First-principles data

Crystal	Symmetry	Method	V/N [Å3/atom]
half-Heusler MnCoSb	F-43m	DFT-r2SCAN	16.6
CsFeMoO₅	P2₁	DFT-HSE06	23.0